Simulation summary

Mg3Y3Zn2Al, (10-10) film, about 13 Å thick (on the ordered crystal's own axes), with La for the outermost Y by r2SCAN (remark: doubtful: the cells may differ in a second way, such as a distortion that only some of them made, so their differences needn't come from the stated change) -> work function 2.65 eV
NiGe [P6/mmm], (10-10) slab, 10.0 Å film by WC -> work function 4.46 eV
HoFe2B2 [I4/mmm], (100) surface, 3.6 Å film by PBEsol -> work function 3.06 eV
BaAu2GaAl [I-4m2], (100) surface, 8.9 Å film by r2SCAN+D3(BJ)-ATM+SOC -> work function 3.47 eV
Hf3IrAl3Si2 [P-62m], (10-10) surface, 17.0 Å film by PBEsol -> work function 3.66 eV
Ta₂Ni₃Zn [P6₃/mmc], (10-10) slab, 12.6 Å film by AM05 -> work function 4.03 eV
MnIr₂Co [I-4m2], (100) slab, 7.3 Å film by PBEsol (remark: doubtful) -> work function 4.99 eV
Hf₂CSn [R3m], (11-20) slab, 8.2 Å film by PBEsol -> work function 3.74 eV
TiSi [Cmcm], (010) slab, 14.0 Å film by LDA -> work function 3.76 eV
Sn₅S₆Se₄, chlorine on the sulfur site (Cl(S)) (site 2 of 3) in a sheet, 1 in 12 by r2SCAN+rVV10 (remark: doubtful) -> work function 5.11 eV
ZrNbGa [P4/nmm], (100) slab, 5.7 Å film by optB88-vdW -> work function 3.87 eV
PtCu₃ [P6₃/mmc], (0001) slab, 6.3 Å film by PBEsol -> work function 5.24 eV